Relaxed structures from a DFT study of the gas-phase protolysis Pt(OH)Cl(CO)2 + H2O → Pt(OH)2(CO)2 + HCl

They can include metastable forms and fragments. Learned potentials proposed many of the starting structures.

A free molecule (2 C, 1 Cl, 1 H, 3 O and 1 Pt atoms, singlet), relaxed in ωB97X-D3(BJ):
8
pbc="F F F"
Pt -0.011 0.08 -0.166
C 0.125 -1.207 1.239
O 0.206 -1.996 2.042
C -0.093 1.631 0.938
O -0.143 2.581 1.551
Cl -0.167 1.459 -1.98
O 0.069 -1.454 -1.364
H 0.016 -1.095 -2.26

The reactants' complex (2 C, 1 Cl, 3 H, 4 O and 1 Pt atoms, singlet), relaxed in ωB97X-D3(BJ):
11
pbc="F F F"
Pt 0.928 0.29 0.143
C -0.352 -0.402 1.402
O -1.026 -0.82 2.204
C 1.594 1.636 1.301
O 2.021 2.456 1.953
Cl 2.44 0.993 -1.418
O 0.303 -1.06 -1.139
H 0.856 -0.959 -1.926
O -2.279 -0.41 -0.591
H -2.999 -0.99 -0.863
H -1.486 -0.734 -1.066
